| formula | system | method | result |
|---|---|---|---|
| gas-phase silylation TS for RuOF4 + SiHCl3 → RuO(SiCl3)F3 + HF | on the singlet potential energy surface | ωB97X-D3(BJ) | forming H–F bond length 1.36 Å; Mayer bond order of the developing hydrogen–fluorine bond 0.23 |
| the reactant complex of the gas-phase protolysis RhCl3F3 + HCl → RhCl4F2 + HF | quartet | ωB97X-D3(BJ) | r_H–F (bond formed during the reaction) 1.01 Å; MBO(H–F) for the bond formed during the reaction 0.70 |
| Nb(NH2)2F3···NH3 precursor complex on the gas-phase protolysis pathway to Nb(NH2)3F2 + HF | S = 0 | ωB97X-D3(BJ) | r_H–F (bond formed during the reaction) 2.46 Å; MBO(H–F) for the bond formed during the reaction 0.00 |
| gas-phase complex formed between RuF5 and HN(CH3)2 before protolysis releases HF and leaves Ru(N(CH3)2)F4 | S = 3/2 | ωB97X-D3(BJ) | r_H–F (bond formed during the reaction) 2.45 Å; MBO(H–F) for the bond formed during the reaction 0.00 |